compound, symmetry, case, method, remark, result
ordered Ga0.4Al0.6(10-11) surface, R-3m, 5.0 Å film, HISS, doubtful, electronic density of states near the Fermi level (within about 0.2 eV) 0.295 states/eV per atom
FeCo4Ni4, I4/mmm, -, HSE06, -, electronic density of states near the Fermi level (within about 0.2 eV) 0.245 states/eV per atom; degree of spin polarisation around EF -19.72 %; max. atomic spin moment ms 3.333 μB
CaAg2Zn2, I4/mmm, -, vdW-DF3-opt1, -, electronic density of states near the Fermi level (within about 0.2 eV) 0.446 states/eV per atom
Pt3Cu4, I4/mmm, -, r²SCAN+SOC, -, electronic density of states near the Fermi level (within about 0.2 eV) 0.534 states/eV per atom
Sr2FeO3Br, P4/nmm, "nanosheet, 1 layer", rev-vdW-DF2, -, electronic density of states near the Fermi level (within about 0.2 eV) 0.435 states/eV per atom; degree of spin polarisation around EF -78.39 %; max. atomic spin moment ms 3.409 μB
Zr4CuC2N, R-3m, -, HISS, -, electronic density of states near the Fermi level (within about 0.2 eV) 0.361 states/eV per atom
HfN, P63/mmc, "(11-20) surface, 7.9 Å film", r²SCAN+SOC, -, electronic density of states near the Fermi level (within about 0.2 eV) 0.284 states/eV per atom
Mg3Rh2Zn4(100) surface, C2/m, 8.3 Å film, r2SCAN, -, electronic density of states near the Fermi level (within about 0.2 eV) 0.317 states/eV per atom
Y4CTe2, C2/m, "(110) surface, 10.9 Å film", BEEF-vdW, -, electronic density of states near the Fermi level (within about 0.2 eV) 0.701 states/eV per atom
Fe5Pt2PdNi2(110) surface, P4/mmm, 5.6 Å film, HSE06, -, electronic density of states near the Fermi level (within about 0.2 eV) 0.356 states/eV per atom; max. atomic spin moment ms 3.546 μB
SrRuGa, P4/nmm, "(101) surface, 7.5 Å film", HSE06, doubtful, electronic density of states near the Fermi level (within about 0.2 eV) 0.269 states/eV per atom
Au2CuZn4, R-3m, -, HSE06, -, electronic density of states near the Fermi level (within about 0.2 eV) 0.229 states/eV per atom
Hf6CN5(010) surface, Cmmm, 13.6 Å film, PBEsol, -, electronic density of states near the Fermi level (within about 0.2 eV) 0.261 states/eV per atom
Pd6Ge2As(10-10) surface, P-62m, 17.8 Å film, PBEsol, -, electronic density of states near the Fermi level (within about 0.2 eV) 0.238 states/eV per atom
CaZnIn4, -, "(110)-oriented slab, about 13 Å thick (on the ordered crystal's own axes)", HSE06, -, electronic density of states near the Fermi level (within about 0.2 eV) 0.331 states/eV per atom
WRu2Ga, P4/mmm, -, HSE06, -, electronic density of states near the Fermi level (within about 0.2 eV) 0.450 states/eV per atom; mean carrier speed at the Fermi energy 6.224 10⁵ m/s